Calculated properties

[DFT (r2SCAN)] AgPdZn2 (P2/m): plasma frequency = 7.22 eV, rms Fermi velocity = 10.1 ×10⁵ m/s, resistivity times mean free path = 10.1 ×10⁻¹⁶ Ω m², lowest plasma frequency = 6.46 eV, highest plasma frequency = 7.97 eV, resistivity times mean free path along best axis = 8.70 ×10⁻¹⁶ Ω m²
[r²SCAN+rVV10] Mn2NbSe6 (C2/m) (remark: metallic, and in good metals electrons carry most of the heat): bulk over shear modulus = 1.67, longitudinal sound speed = 3.31 km/s, transverse sound speed = 1.91 km/s, mean sound speed = 2.12 km/s, Debye temperature = 226 K, minimum lattice thermal conductivity = 0.51 W/(m K)
[DFT (r2SCAN)] EuO8P2Sr2 (R-3m): net moment = 0.54 μB/atom
[r²SCAN+rVV10] C8H2Mn2O6 (R-3): elastic constant (C11) = 32.6 GPa, elastic constant (C12) = 29.4 GPa, elastic constant (C13) = 13.4 GPa, elastic constant (C33) = 30.6 GPa, elastic constant (C44) = 15.4 GPa, elastic constant (C14) = 3.1 GPa
[r²SCAN+rVV10] Br8H2NpRb (P-1), 237Np Mössbauer spectrum: isomer shift against NpAl2 (Np) = -19 mm/s
[DFT (r2SCAN)] AlHf2Si (P21/m): mean Bader basin volume (Hf) = 16.1 Å³, mean Bader basin volume (Al) = 15.5 Å³, mean Bader basin volume (Si) = 24.3 Å³
[r²SCAN+rVV10] C8F8 (I41/a): mean electron mass = 27.00 m_e
[DFT (r2SCAN)] Ca3ScIn12 (P4/mmm): permittivity at 633 nm (ε1) = -26, permittivity at 633 nm (ε2) = 19
[DFT (r2SCAN)] ErFe6Ga6 (Immm) (remark: 4f moments left out): log moment slope with log volume = 1.13, hydrostatic bulk modulus = 125 GPa
[DFT (r2SCAN)] B6GaRh12 (Im-3): mean Bader charge (Rh) = -0.12 e, mean Bader charge (Ga) = 0.52 e, mean Bader charge (B) = 0.16 e
[DFT (r2SCAN)] Bi5O12Rh2 (C2/m): mean Bader charge (Bi) = 2.04 e, mean Bader charge (Rh) = 1.59 e, mean Bader charge (O) = -1.11 e
[DFT (r2SCAN)] MnCo2InC (P4/mmm): elastic constant (C11) = 263 GPa, elastic constant (C12) = 112 GPa, elastic constant (C13) = 56.0 GPa, elastic constant (C33) = 278 GPa, elastic constant (C44) = 65.5 GPa, elastic constant (C66) = 83.5 GPa
[GW (G0W0 from r²SCAN)] BaCo2O8P2 (R-3): calculated band gap = 2.96 eV
[r²SCAN+rVV10] P (Amm2): electron density of states mass = 0.68 m_e, effective density of conduction states at 300 K = 1.4e+19 per cm³, distance to the next conduction band = 0.39 eV, hole mass = 0.78 m_e, hole density of states mass = 1.5 m_e, effective density of valence states at 300 K = 4.6e+19 per cm³; vs experiment: P (black phosphorus, Cmce): hole mass = 0.166 m_e (single crystal, cyclotron mass, field perpendicular to bc plane, 10.4 meV, cyclotron resonance)
[r²SCAN+rVV10] C22H32N6O6 (P-1): electron density of states mass = 11 m_e, effective density of conduction states at 300 K = 8.9e+20 per cm³, distance to the next conduction band = 0.00 eV, hole mass = 14 m_e, hole density of states mass = 11 m_e, effective density of valence states at 300 K = 9e+20 per cm³
[DFT (r2SCAN)] Ca4YZn5 (P4/mmm): absorption of a small sphere in water (400 to 700 nm) = 27 μm²/μm³, absorption of a small sphere in water (700 to 1350 nm) = 7.8 μm²/μm³
[DFT (r2SCAN)] PRh6Sc2 (Fm-3m): states at the Fermi level per eV per atom of its element (Sc 3d) = 0.19, states at the Fermi level per eV per atom of its element (Rh 4d) = 1.02, states at the Fermi level per eV per atom of its element (P 3p) = 0.11
[r²SCAN+rVV10] Cu2Rb2Te4Zr (C222): bulk modulus = 28 GPa
[r²SCAN+rVV10] NH4CdPO4·H2O (Pnma): electrons per atom (filled shells, N 2p) = 4.2, band centre from the valence band top (filled shells, N 2p) = -7.23 eV, electrons per atom (filled shells, H 1s) = 0.4, band centre from the valence band top (filled shells, H 1s) = -7.35 eV, electrons per atom (filled shells, Cd 4d) = 9.9, band centre from the valence band top (filled shells, Cd 4d) = -5.98 eV
[DFT (r2SCAN)] Fe8Hf3Ti (R3m): log moment slope with log volume = 1.13, hydrostatic bulk modulus = 149 GPa
[DFT (r2SCAN)] Al6Fe6La (Immm): elastic constant (C44) = 55.0 GPa, elastic constant (C55) = 76.0 GPa, elastic constant (C66) = 57.9 GPa
[DFT (r2SCAN)] In4Sn2Sr3 (C2/m): elastic constant (C44) = 25.8 GPa, elastic constant (C55) = 11.7 GPa, elastic constant (C66) = 31.9 GPa, elastic constant (C15) = -6.8 GPa, elastic constant (C25) = -3.6 GPa, elastic constant (C35) = -11.3 GPa
[hybrid DFT (HSE06)] BaPd4F12 (Im-3m): sizes of the largest moments within atomic spheres (Pd) = 0.98 μB
[r²SCAN+rVV10] AlS2Sn (C2/c): energy of formation = -0.82 eV/atom
[DFT (r2SCAN)] AsCuPd6 (I4/mmm): shear modulus = 42.5 GPa, Young's modulus = 118 GPa, Poisson ratio = 0.39, density = 11.1 g/cm³, hydrostatic bulk modulus = 173 GPa, universal anisotropy index = 2.6
[r²SCAN+rVV10 shifted to the HSE06 gap] P4S13V2 (P-1): calculated onset above band gap = 0.02 eV, onset of direct absorption at 10 per μm = 3.51 eV, direct absorption at 589 nm = 0.00 per μm, efficiency of an ideal solar cell 0.5 μm thick by direct absorption = 10.8 %
[r²SCAN+rVV10] Ba(PF6)2 (P1): elastic constant (C45) = 0.3 GPa, elastic constant (C46) = 1.0 GPa, elastic constant (C56) = 0.9 GPa
[DFT (r2SCAN)] Al4AuRhSr2 (Amm2): nearest neighbours (Rh–Al) = 2.52 Å, nearest neighbours (Au–Al) = 2.61 Å, nearest neighbours (Sr–Rh) = 3.05 Å, nearest neighbours (Sr–Au) = 3.15 Å
[DFT (r2SCAN)] Au4Ba2SnZn3 (P-4m2): states at Fermi level with spin-orbit coupling = 0.37 per eV per atom
[DFT (r2SCAN)] La6PdAg (I4/mmm): calculated band gap = 0.00 eV
[r²SCAN+U] buergerite tourmaline Al6B3FFe3NaO30Si6: shear modulus = 84.2 GPa, Young's modulus = 208 GPa, Poisson ratio = 0.24, density = 3.34 g/cm³, hydrostatic bulk modulus = 122 GPa, universal anisotropy index = 0.57; vs experiment: density = 3.31 g/cm³ (buergerite)
[r²SCAN + SOC] Cs2PdCdH6 (Fm-3m): valence spin splitting = 0.00 meV, valence spin splitting coefficient α = 0.00 eV Å, conduction spin splitting = 0.00 meV, conduction spin splitting coefficient α = 0.00 eV Å